Calculated properties

Task: estimate the r2SCAN+rVV10 result for the etch step (*Si)2SiCl2 + H(g) → (*Si)SiHCl2 + *Si• (H• breaking the Si-Si back bond; once the site has reacted with 1 Cl2) on mono-Cl-terminated Si(100)-(2×1) (one Cl bonded to each dimer atom) (cell area 1.18 nm²) (remark: includes the strain of a crowded layer).
Answer: r(Si–H) for the newly formed bond, product 1.48 Å